aluminum-doped 4H-SiC with a doping concentration of 10^19.5 cm⁻³, grown at 1550 °C, an anion share of 1 and a hydrogen pressure of 10^0 bar by VASP (PBEsol) (remark: hydrogen from H2 or its compound with the anion, whichever gives it the lower chemical potential; in holes, at the solubility limit) => common logarithm of the doping limit per cubic centimetre 19.52